DFT results

ordered Zr0.125Ti0.875Si (space group Amm2); PET-OMAD-S (machine-learned potential); volume: 14.8 Å^3/atom